First-principles data

Crystal	Case	Method	Remark	Result
Ag at the Σ3 (112)[1-10] symmetric tilt grain boundary in fcc Cu	one solute atom per 0.63 nm²	r2SCAN meta-GGA	only its sign was checked against measurements	Rice-Wang change in the work of separation per solute atom (negative if embrittling) (solute at its most stable site on either fracture surface) -0.49 eV; change in the work of separation per area (solute at its most stable site on either fracture surface) -0.13 J/m²
Re impurity at the bcc-Mo Σ11(113)[1-10] STGB	areal solute density 1/0.99 nm⁻²	RPBE	only its sign in r2SCAN was checked against measurements	Rice-Wang change in the work of separation per solute atom (negative if embrittling) (solute left where the cleavage finds it) 0.58 eV
Ti at the Σ7 (21-30)[0001] symmetric tilt grain boundary in hcp Ru	one solute atom per 0.61 nm²	r2SCAN meta-GGA	only its sign was checked against measurements; the host has moments that may be an artifact	Rice-Wang change in the work of separation per solute atom (negative if embrittling) (solute left where the cleavage finds it) 0.31 eV; change in the work of separation per area (solute left where the cleavage finds it) 0.08 J/m²
B occupying a Si site at the coincidence-site-lattice Σ5 (310)[001] symmetric tilt boundary in fluorite CoSi<sub>2</sub>	areal solute density 1/0.89 nm⁻²	r2SCAN meta-GGA	not checked against measurements; the host has moments that may be an artifact; the fracture surfaces are metastable	Rice-Wang change in the work of separation per solute atom (negative if embrittling) (solute left where the cleavage finds it) 1.14 eV; change in the work of separation per area (solute left where the cleavage finds it) 0.20 J/m²; free-surface segregation energy from a substitutional site in bulk CoSi2 (negative if bound) (solute left where the cleavage finds it) -0.85 eV
Cu segregated at the Σ7 (321)[-111] symmetric tilt grain boundary in fcc Rh	areal solute density 1/0.81 nm⁻²	RPBE	only its sign in r2SCAN was checked against measurements	Rice-Wang change in the work of separation per solute atom (negative if embrittling) (solute at its most stable site on either fracture surface) -0.57 eV